{"formula": "transition state of the gas-phase ligand exchange Rh(C2H4)2(acac) + AlCl3 → Rh(C2H4)2Cl + Al(acac)Cl2", "case": "singlet path, step 2 of 2; acac: acetylacetonate", "xc": "ωB97X-D3(BJ)", "Rh-O internuclear distance for the bond broken in going from reactants to products [Å]": 2.26, "MBO(Rh–O) for the bond broken during the reaction": 0.12, "Al-Cl internuclear distance for the bond broken in going from reactants to products [Å]": 3.98, "MBO(Al–Cl) for the bond broken during the reaction": 0.00, "r_Rh–Cl (bond formed during the reaction) [Å]": 2.32, "MBO(Rh–Cl) for the bond formed during the reaction": 0.79}